* CoNiGeSi (Pmc21), (010) surface, 11.6 Å film: GGA-PBEsol WF 4.39 eV
* Ga3Ta2(100) slab (No. 83), 15.8 Å thick: GGA-PBEsol WF 4.05 eV
* TaZrN2(10-10) slab (No. 164), 10.4 Å thick: optB88-vdW WF 4.30 eV
* CrSi2-type tantalum digermanide(0001) slab, 11.2 Å thick: MS2 WF 4.38 eV
* ZrTiSi4 (Amm2), (010) surface, 3.6 Å film: LDA WF 4.72 eV
* TiS (titanium(II) sulfide), (11-20) film, slab thickness of about 11 Å: PW91 WF 3.60 eV
* Pd2Ca2Ge(100) slab (No. 43), 4.9 Å thick: GGA-PBE WF 3.39 eV
* δ′-NbN (P63/mmc), (10-10) surface, 5.2 Å film: r2SCAN+rVV10 WF 3.70 eV; vs experiment: NbN (phase not stated): work function = 3.92 eV